| crystal | symmetry | theory | density of states N(E) averaged over approximately EF ± 0.4 eV [states/eV per atom] | spin polarization near the Fermi level [%] | maximum spin magnetic moment on a single atom [μB] | Ni₂Cu–Ni₂Li mixing energy (P3̄m1 endmembers as reference) [meV/atom] |
|---|---|---|---|---|---|---|
| trigonal Cu₃LiNi₈ | P3̄m1, No. 164 | hybrid DFT (HSE06) | 0.366 | -43.37 | 0.797 | -59.35 |